Simulation summary

[PET-OMAD-S (machine-learned potential)] LaCuIn3 [I4mm, No. 107]: bulk modulus = 65 GPa
[HSE06+D3(BJ)] BS2 [P21/c], Zn substituting for B (site 2 of 2), 1 in 8: calculated widest gap near the Fermi level = 2.235 eV, calculated gap between filled and empty levels = 0.726 eV, net spin moment of the cell = 1 μB, largest spin moment on one atom = 0.325 μB